| Formula | Symmetry | Case | Functional | Remark | Result |
|---|---|---|---|---|---|
| Sr-Mg-Pd compound SrMgPd | Pnma | neutral missing Sr atom, Sr-rich regime | r2SCAN | ends as Mg on Sr's site beside a vacancy of Mg | change of net moment 0.0 μB |
| Sr3MgOs2O9 | P-3m1 | - | r²SCAN + SOC | - | orbital moments (spins along c, Os) -0.077 μB; orbital moments (spins along a, Os) -0.074 μB |